First-principles data

With DFT (PBEsol), we obtain for triclinic CrV2S4 in P-1 a formation energy from the elements of -1.02 eV/atom.

With HSE06 hybrid DFT, we obtain for RuTaO4 in P2/c (remark: doubtful: it includes the strain energy of another functional's geometry) a formation energy from the elements of -2.07 eV/atom.

Calculations on LiAl2B6 in P6/mmm with DFT (PBEsol) yield a formation energy from the elements of -0.15 eV/atom.

With MS-PBEl, we obtain for SrCaY4O8 in Amm2 (remark: doubtful: it includes the strain energy of another functional's geometry) a formation energy from the elements of -3.32 eV/atom.

With r2SCAN meta-GGA, we obtain for MgVO3 in Cmcm a formation energy from the elements of -2.86 eV/atom.

With DFT (PBEsol), we obtain for triclinic Tl2AuI3Br2 in P-1 a formation energy from the elements of -0.56 eV/atom.

Calculations on tetragonal Ga5H9 in I4mm with r2SCAN+D3(BJ) yield a formation energy from the elements of 0.24 eV/atom.

Calculations on Sr2ZrNbO6 in I4/m with DFT (PBEsol) yield a formation energy from the elements of -3.13 eV/atom.

With DFT (PBEsol), we obtain for tetragonal Ta2NbWCo8 in P-4m2 a formation energy from the elements of -0.18 eV/atom.

With SevenNet-0 (machine-learned potential), we obtain for monoclinic HfTiS2Se2 in P2/m (remark: doubtful: it includes the strain energy of another functional's geometry) a formation energy from the elements of -1.32 eV/atom.

Calculations on Ca3Zn2As4 in C2/m with DFT (PBEsol) yield a formation energy from the elements of -0.85 eV/atom.

Calculations on SrPt3B in P4mm with DFT (PBEsol) yield a formation energy from the elements of -0.60 eV/atom.